Computed values

A15 Zr3Sn (Pm-3n) was studied in PBEsol, where its formation energy from the elements equals -0.4 eV per atom.